Calculated properties

We ran r2SCAN+U on copper niobate [P-1, no. 2] and found that its mean Bader charge on copper atoms is 1.31 e, its mean Bader charge on niobium atoms is 2.82 e and its mean Bader charge on oxygen atoms is -1.16 e.